Computed values

With ωB97M-V/SMD//B3LYP-D4 with no outer waters, we obtain for the aqueous [Ru(C₁₀H₁₃N₂O₈)(H₂O)] complex (octahedral, doublet, ligand bound by 2 amine N and 3 carboxyl O, protonated at carboxyl O; ligand, in any protonation state: ethylenediaminetetraacetate) a min. WBI, Ru–O(ligand carboxyl) of 0.39, a largest Wiberg bond index between Ru and a carboxyl O of the ligand of 0.48, a minimum Ru–N(amine) Wiberg bond order of 0.37, a highest Ru–amine N Wiberg bond index to the ligand of 0.46 and a Wiberg bond order between Ru and coordinated water of 0.27.